1. aluminum nitride, defect pair of a substitutional Sc impurity at the Al site and a substitutional Li impurity at the Al site (Sc_{Al}–Li_{Al}), charge +1, spin 3/2, about Cs symmetry, nucleus: Al with 4 N at 1.87 to 1.89 Å, 3.81 Å from the atom with the most spin, mean of 2 alike: r2SCAN on HSE06 geometries quadrupole coupling eQVzz/h of ²⁷Al 3.26 MHz, net spin on the atom (in its Voronoi cell) -0.004 electrons
2. alpha-Al2O3 in R-3c, Y on Al's site next to interstitial O, charge -1, spin 1/2, about C1 symmetry, nucleus: Al with 6 O at 1.84 to 2.02 Å, 1.84 Å from the atom with the most spin: PBEsol on HSE06 geometries (remark: this charge is never the stable one) quadrupole coupling eQVzz/h of ²⁷Al -5.06 MHz, net spin on the atom (in its Voronoi cell) -0.004 electrons